formula, symmetry, system, functional, theoretical E_gap [eV]
Hf6Zn7, #166, "(10-11) surface, film thickness 13.3 Å", DFT (PBEsol), 0.0
Rh2Pd3, #166, -, HSE03, 0.0
BaMgAuAg, #160, -, hybrid DFT (HSE06), 0.0
In3Ga2Te3Se2, #139, -, hybrid DFT (HSE06), 0.0